HSE run on CaPbTi2O6 (calcium lead titanium oxide) (P4/mmm, tetragonal) finished: calculated smallest direct gap = 2.761 eV
GGA-PBE run on AuScI4 (gold scandium iodide) (C2/m, monoclinic), at p = 3 GPa (remark: doubtful: the gap is so narrow that the bands may be crossed or inverted) finished: calculated smallest direct gap = 0.205 eV
HSE06@PBE run on 4H-ZnS (P63mc), started as P63mc (form 1) finished: calculated smallest direct gap = 3.197 eV; vs lab value: band gap 3.85 eV (4H)
GW (G0W0@PBE) run on cuprite cuprous oxide, uniaxial strain ε = +3% along [110] finished: calculated smallest direct gap = 1.007 eV; vs lab value: unstrained Cu2O (Pn-3m): band gap 2.0 eV (0 K)